Computed values

bare (0001) face of beta-Si₃N₄, F atom (in F3Si; bonded to Si; one of 2 alike) of reacted SiF4 (split into F3Si (on N and Si) and F (on Si)), at a coverage of 0.67/nm² by r2SCAN on r2SCAN+rVV10 geometries (remark: the surface is metastable, as it has a lower form; other products may be lower) → Bader effective charge of fluorine in the ground state -0.82 e, net Bader charge of the core-ionized fluorine atom, core-hole charge included -0.01 e, increase in the adsorbate's Bader electron population with the core hole (an overestimate of the charge transfer) 0.18, range (max − min) of F 1s shifts over like atoms in the initial-state approximation 0.11 eV
pristine (001) facet of m-HfO₂, F atom (in ClF; bonded to Cl) of reacted ClF3 (split into ClF (on O) and 2 × F (on Hf)), at a coverage of 0.95/nm² by r2SCAN on r2SCAN+rVV10 geometries (remark: the surface is metastable, as it has a lower form; other products may be lower; less sure, as electrons probably drifted into a level that the hole pulls down) → net Bader charge of the core-ionized fluorine atom, core-hole charge included 0.09 e, increase in the adsorbate's Bader electron population with the core hole (an overestimate of the charge transfer) 0.55
clean (111) surface of iridium, F atom (in F5W; bonded to W; F-W 1.83 Å; one of 2 alike) of the adsorbed product of the step WF6 → WF5* + F*, at a coverage of 0.98/nm² by r2SCAN on r2SCAN+rVV10 geometries (remark: the product may have lower forms) → Bader effective charge of fluorine in the ground state -0.58 e, net Bader charge of the core-ionized fluorine atom, core-hole charge included 0.03 e, increase in the adsorbate's Bader electron population with the core hole (an overestimate of the charge transfer) 0.73
amorphous SiO₂ with a surface fluorine density of 4.1 nm⁻², surface F atom (bonded to Si, and to Al of the adsorbate; 0.5 Å below the adsorbate-free surface's top heavy atom) beside intact adsorbed AlMe2Cl, at a coverage of 0.69/nm² by r2SCAN on r2SCAN+rVV10 geometries (remark: one small patch, and a learned potential made the glass; the surface is metastable, as it has a lower form; at best metastable, as a reacted form is lower) → Bader effective charge of fluorine in the ground state -0.87 e, net Bader charge of the core-ionized fluorine atom, core-hole charge included -0.06 e
Si₀.₅Ge₀.₅(100) with all dimers as OH–Si–Ge–H, alternating in orientation along the row, F atom (in C5H2F6O2; bonded to C; one of 6 alike) of reacted hexafluoroacetylacetone (enol) (inserted into a surface Ge-Si bond), at a coverage of 0.82/nm² by r2SCAN on r2SCAN+rVV10 geometries (remark: one random arrangement of the alloy; other products may be lower) → Bader effective charge of fluorine in the ground state -0.67 e, net Bader charge of the core-ionized fluorine atom, core-hole charge included 0.07 e, increase in the adsorbate's Bader electron population with the core hole (an overestimate of the charge transfer) 0.14, range (max − min) of F 1s shifts over like atoms in the initial-state approximation 0.76 eV
bare InAs(110), F atom (in F5W; bonded to W; F-W 1.89 Å) of the adsorbed product of the step WF6 → WF5* + F*, coverage 0.64 per nm² by r2SCAN on r2SCAN+rVV10 geometries (remark: the product may have lower forms) → Bader effective charge of fluorine in the ground state -0.59 e
pristine (1̄11) facet of m-ZrO₂, F atom (bonded to C; one of 3 alike) of intact adsorbed CF3COOH, at a coverage of 0.75/nm² by r2SCAN on r2SCAN+rVV10 geometries (remark: at best metastable, as a reacted form is lower; a bond of the surface opens) → Bader effective charge of fluorine in the ground state -0.66 e, net Bader charge of the core-ionized fluorine atom, core-hole charge included 0.07 e, increase in the adsorbate's Bader electron population with the core hole (an overestimate of the charge transfer) 0.16
hydroxyl-terminated wurtzite ZnO(0001) with bridging OH at a surface density of 5.6 nm⁻², F atom (in ClF2; bonded to Cl; accepting an H bond from O) of reacted ClF3 (split into ClF2 (on O and Zn) and F (on Zn)), at a coverage of 0.92/nm² by r2SCAN on r2SCAN+rVV10 geometries (remark: the slab has an unscreened polarization field; other products may be lower) → Bader effective charge of fluorine in the ground state -0.53 e